First-principles data

| Crystal | Symmetry | Functional | Mean Fermi velocity [10⁵ m/s] |
|---|---|---|---|
| TiCo2Hg | Fm-3m | RPBE | 2.782 |
| Ag3Pt | Pm-3m | DFT-LDA | 8.354 |